Simulation summary

- Rb3S8TlW2 [No. 164]: r2SCAN+rVV10 mean Bader charge (Rb) 0.87 e, mean Bader charge (Tl) 0.65 e, mean Bader charge (W) 1.84 e, mean Bader charge (S) -0.87 e